Computed values

Crystal, Space group, System, Method, Remark, Result, lab value
AlB2-type hafnium diboride, -, "neutral vacancy on the boron sublattice, 24-atom supercell", PBEsol, -, average nearest-neighbor outward relaxation at the defect site 0.041 Å; maximum host-atom displacement 0.041 Å, -
TiNiSi-type MnCoSi, -, "(010) face, 5.4-Å-thick slab", PBEsol, -, net magnetic moment μ 1.27 μB per atom, -
GeSi2C2Sn, P3m1, -, PET-OMat-S (machine-learned potential), -, bulk modulus B 109 GPa, -
B19 MoIr, Pmma, -, r²SCAN, -, electronic DOS in a window of about ±0.2 eV centered on the Fermi energy 0.661 states/eV per atom; mean carrier speed at the Fermi energy 5.884 10⁵ m/s, -
C54-titanium disilicide, -, "(001) face, 12.8-Å-thick slab", PBE, -, workfunction 3.65 eV, TiSi2 (Fddd): work function 4 eV
In2Al3P4As, Imm2, -, PBEsol, -, cell parameter a 4.011 Å; unit-cell edge length b 20.01 Å; cell parameter along the c axis 5.661 Å; mass density 3.723 g/cc; average distance from each atom to its closest neighbor 2.409 Å; shortest nearest-neighbor distance 2.368 Å, -
RuIn₂, "Fddd, no. 70", -, PBEsol, -, electronic DOS in a window of about ±0.4 eV centered on the Fermi energy 0.214 states/eV per atom, -
NbW₄, "R3̄m, no. 166", "(0001) face, 13.9-Å-thick slab", PW91, -, workfunction 4.21 eV, -
ordered Sb₂Se₁.₅Te₁.₅, "C2/m, no. 12", "(010) face, 8.3-Å-thick slab", rSCAN, -, calculated electronic band gap 1.03 eV, bulk Sb2Se1.5Te1.5 (alloy): optical gap 0.09 eV (optical properties)
magnesium plumbide, -, "(110) slab, around 10 angstroms thick, outermost lead swapped out for cadmium", PBE, -, workfunction 3.77 eV, -
ordered Ba₀.₅Sr₀.₅Pb₃, "Fm3̄m, no. 225", -, r²SCAN, -, enthalpy of formation -0.46 eV/atom, -
Zn5S2Se2Te, Imm2, "(100) surface, 8.0 Å film", PBEsol, -, E_surf 0.39 J m⁻², -
ordered TaWSe₃.₅Te₀.₅, "P1, no. 1", "chlorine-on-selenium substitution (site 6 of 7), sublattice concentration 1/14", LDA, doubtful: it includes the strain energy of another functional's geometry, energy of substitution -0.83 eV, -
ordered GeS₀.₂Se₀.₂Te₀.₆, "Cm, no. 8", "(010) face, 4.1-Å-thick slab", LDA, -, valence band maximum below the vacuum level 5.06 eV, -
HgCd₂S₂Se, "P3m1, no. 156", "(112̄0) face, 6.3-Å-thick slab", PBEsol, -, valence band maximum below the vacuum level 5.67 eV, -
M-yttrium tantalate, "C2/c, no. 15", "(010) face, 11.1-Å-thick slab", PBE, -, E_surf 1.24 J m⁻², -